Compound  Space group  Theory  Formation energy [eV/atom]  lab value
AuIn2  Fm-3m  r2SCAN, corrected for spin-orbit coupling  -0.33  formation enthalpy = -18 kcal/mol, or -0.26 eV/atom (298.15 K)